DFT results

crystal & space group & functional & DOS near E$_{F}$ (about ±0.2 eV) [states/eV per atom] & spin polarization around the Fermi energy [%] & maximum local spin moment [μB] \\
\hline
intermetallic Ce$_{2}$Pt$_{4}$ZnPb$_{3}$ & P-4m2 & DFT-r2SCAN & 1.698 & 65.28 & 0.755 \\